DFT results

wurtzite gallium nitride, Cd(Ga)-Mg(Ga) complex, charge 0, spin 1, about Cs symmetry, nucleus: Ga with 4 N at 1.92 to 1.94 Å, 1.92 Å from the atom with the most spin, mean of 2 alike / r²SCAN on HSE06 geometries (remark: the isotropic part lacks core polarization; in a test radical the isotropic part was over 25% off the all-electron value) / isotropic hf interaction constant a of ⁶⁹Ga: -50.5 MHz / Ga-69 dipolar hyperfine constant A_dip (A∥ = A_iso + 2A_dip): -0.66 MHz